Calculated properties

Calculations on the (100) surface of InGa2AsSb2 (Imm2) (8.6 Å film) with HISS (remark: doubtful: it includes the strain energy of another functional's geometry) yield a surface energy of 0.58 J m⁻². With BEEF-vdW, we obtain for the (110) face of Ru4 V5 W1 (P4/mmm, no. 123) (film thickness 4.2 Å) an electron work function of 4.74 eV. With DFT (r2SCAN), we obtain for Ga1 Ti3 Zn2 (P4/mmm, no. 123) a DOS near E_F (about ±0.2 eV) of 0.910 states/eV per atom. Calculations on the (110) face of ordered Hf0.5Ti1.5CN (P4mm, no. 99) (film thickness 8.7 Å) with DFT (r2SCAN) yield an average nearest-neighbor distance ⟨d_NN⟩ of 2.076 angstrom, a distance between the top and bottom atomic planes of the slab of 6.832 angstrom and a minimum distance between any two atoms of 1.955 angstrom. Calculations on Mn1 Mo1 V6 (P4/mmm, no. 123) with hybrid DFT (HSE06) yield a calculated electronic band gap of 0.00 eV. Calculations on a bromine dopant on a tellurium site (BrTe) (next to 3 Bi) in a sheet of Bi1 Sb1 Se1 Te2 (x_Br = 12.5%) with hybrid DFT (HSE06) (remark: doubtful) yield a total spin moment m_s of the cell of 0.500 μ_B and a maximum local spin moment of 0.051 μ_B. Calculations on Ca3 O1 Si1 (Imma, no. 74) with vdW-DF3-opt2 yield a calculated HOMO-LUMO gap of 0.027 eV. With AM05, we obtain for the (110) face of Cu2 In4 Sr3 (C2/m, no. 12) (film thickness 17.2 Å) (remark: doubtful: the cells may differ in a second way, such as a distortion that only some of them made, so their differences needn't come from the stated change) a DOS near E_F (about ±0.2 eV) of 0.651 states/eV per atom. With PET-MAD-S 1.6 (machine-learned potential), we obtain for Ag2 Mg1 Sr1 Zn2 (P-3m1, no. 164) a bulk modulus B_0 of 49 GPa. Calculations on a titanium dopant on a scandium site (TiSc) in Hf1 Ir2 Sc1 (P4/mmm, no. 123) (1 out of 8) with r2SCAN-L (remark: doubtful: it includes the strain energy of another functional's geometry) yield a substitution energy E_sub of 0.81 eV. Calculations on Ba1 O3 Zn2 (Immm, no. 71) with MACE-MPA-0 (machine-learned potential) yield a V/N of 13.9 A^3/atom. Calculations on Fe2Al (I4/mmm) with DFT (PBEsol) (remark: doubtful: it relaxed to a cell whose proportions differ from the given one's by over 8%) yield an elastic tensor component C12 of 84.70 GPa, an elastic tensor component C13 of 144.9 GPa, an elastic tensor component C33 of 253.0 GPa, an elastic tensor component C44 of 125.9 GPa, a maximum local spin moment of 1.843 μ_B and a Hill-averaged Poisson ratio of 0.266.